Compound, Symmetry, Method, ΔH_f [eV atom⁻¹]
CrAsTe, "Pmn2₁, orthorhombic", r2SCAN+rVV10, -0.3
Ba₂InSbSe₅, "Cmc2₁, orthorhombic", r2SCAN+rVV10, -1.4
potassium thiogallate (KGaS₂), "I4̄2d, tetragonal", DFT-PBE, -1.0
La₂SnSbTe₂, "P4̄m2, tetragonal", DFT-r2SCAN, -1.4
SrCdZnO3, Cmcm, DFT-r2SCAN, -1.8
NaLiSiS₃, "Cc, monoclinic", DFT-r2SCAN, -1.2
Zr5CdP4, P-3m1, DFT-r2SCAN, -1.2
CsTaB₂O₆, "Cm, monoclinic", PBE0, -2.7
AgNbMoO6, P1, PBE0, -1.9
PrN2, C2/c, DFT-r2SCAN, -0.9
nadorite (PbSbO₂Cl), -, DFT-r2SCAN, -1.5
TiMoS₂, "P6̄m2, hexagonal", DFT-r2SCAN, -1.0
In₂TeSe₂, "Cc, monoclinic", DFT-PBEsol, -0.4
C14 HfAl₂, "P6₃/mmc, hexagonal", DFT-r2SCAN, -0.5
Cs₂PtF₄, "P4/mmm, tetragonal", r2SCAN+rVV10, -2.3
TaNbO₅, "Cm, monoclinic", PBE+D3, -2.7